Q: What does transition-state theory on PBEsol give for an Au adatom on Rh(111) (remark: the same calculation in r2SCAN+rVV10 missed its lab check on barriers)?
A: The site-to-site jump frequency per path along the easiest direction at 25 °C is 5.2e+09 s⁻¹, the site-to-site jump frequency per path along the easiest direction at 100 °C is 1.6e+10 s⁻¹ and the site-to-site jump frequency per path along the easiest direction at 250 °C is 5.4e+10 s⁻¹.